Calculated properties

HfZrO4 [Pc], pair made of a Sc-for-Hf substitution and a W-for-Hf substitution (Sc_{Hf}–W_{Hf}), polar orthorhombic phase, Hf and Zr in alternate (001) planes, charge +1, atom: W with 7 O at 1.81 to 2.21 Å, part of the defect / r²SCAN ΔSCF (remark: such values missed their lab check, which had only other elements) / core-level W 4f binding-energy shift (relative to W on Hf's site at charge +2): -0.18 eV / initial-state part of the W 4f shift (relative to W on Hf's site at charge +2): -0.21 eV / final-state (screening) part of the W 4f shift (relative to W on Hf's site at charge +2): 0.03 eV
W(110)–monoclinic HfO2(010)–W(110) junction with O added at an areal density of 5.6 nm⁻², W atom (bonded to 1 H at 1.90 Å, 1 O at 2.30 Å and 7 W at 2.63 to 3.12 Å; bonded to the added H; in the electrode's outer plane) at interstitial H (1.3 Å outside the electrode's outer plane) in a stack / PBEsol ΔSCF on r²SCAN geometries (remark: atoms' shifts narrowly missed their lab check; one small model of the interface) / core-level W 4f binding-energy shift (relative to the same atom without the defect): 0.11 eV / initial-state part of the W 4f shift (relative to the same atom without the defect): 0.10 eV / final-state (screening) part of the W 4f shift (relative to the same atom without the defect): 0.01 eV